Simulation summary

GeSeTe in P1, #1 | r2SCAN+rVV10 | theoretical band gap Eg 0.32 eV
CH4N2Se in P2_12_12, #18, at 2 GPa | DD-r2SCANH | theoretical band gap Eg 4.55 eV
VBr3, two-dimensional (2D) nanosheet, on the lattice of VCl3 | HSE06 (remark: doubtful: the cells may be in different spin or electronic states, so their differences needn't come from the stated change) | theoretical band gap Eg 2.20 eV
Pb3Be3S2Se4 in Cm, #8 | DD-r2SCANH | theoretical band gap Eg 1.80 eV
CeCoNiBi2 in P4/nmm, #129 | r2SCAN+SOC (remark: doubtful) | theoretical band gap Eg 0.00 eV
Cu4In4Se7S in Imm2, -3.6% uniaxial strain along [010] | sX-LDA | theoretical band gap Eg 0.69 eV
LiCu3 in Pm-3m | rev-vdW-DF2 | theoretical band gap Eg 0.00 eV
YbGa2Al2 in I4/mmm, #139 | LDA | theoretical band gap Eg 0.00 eV
CoRh3Bi4P4 in P1, -2% biaxial strain in the (100) plane | PBEsol | theoretical band gap Eg 0.00 eV
Sn2Sb3O10 in C2/m, #12 | TASK | theoretical band gap Eg 0.00 eV
V2GaC in R-3m | HSE12s | theoretical band gap Eg 0.00 eV
TiNi3 in P6_3/mmc, #194 | LAK | theoretical band gap Eg 0.00 eV
Pd2InTe in P-6m2 | BLYP | theoretical band gap Eg 0.00 eV
Fe3Mn2Ni in C2/m, #12, at 9 GPa | PBEsol+SOC | theoretical band gap Eg 0.00 eV
Au2CuAlTe4 in Aem2 | rMS-RPBEl | theoretical band gap Eg 0.00 eV
Li2ZnGeS4 in Ama2, #40 | TPSSh | theoretical band gap Eg 3.49 eV; vs experiment: Li2ZnGeS4 (α, orthorhombic): band gap 4.07 eV
Cs2SnF6 in Fm-3m | PBEsol | theoretical band gap Eg 5.68 eV
LaYSi2O7 in C2, C2 order with 100% unlike pairs | WC | theoretical band gap Eg 4.73 eV
SrPbSSe in R3m, #160 | HSE06 | theoretical band gap Eg 2.30 eV
Mg2TaS3 in P-3m1 | HSE06 | theoretical band gap Eg 0.00 eV
hexagonal Na2CO3, -1.5% biaxial strain in the (0001) plane, other dimensions held | LDA | theoretical band gap Eg 3.28 eV
CuHg2AlTe4 in Pmn2_1, #31 | evGW@r2SCAN | theoretical band gap Eg 0.62 eV
La3Y2LuO9 in P3m1 | HSE06 | theoretical band gap Eg 4.97 eV
ScTi2B6 in P6/mmm | r2SCAN | theoretical band gap Eg 0.00 eV